Computed values

interstitial C near the interface of SiO2 on the polar faces of 4H-SiC (model 3), 0.6 Å into the amorphous SiO2 from interface 2, the C face, (000-1), of 4H-SiC against SiO2, bonded to 1 C + 1 O at charge +2, bonded to 1 C + 1 H + 1 O + 1 Si at charge -2 by TASK (remark: one site in one model; a metastable level in HSE06; includes a wider rearrangement of the stack; the same calculation in HSE06 missed its lab check) -> position of the +2/+1 charge transition level relative to the valence-band maximum of 4H-SiC 0.89 eV, position of the +1/0 charge transition level relative to the valence-band maximum of 4H-SiC 0.20 eV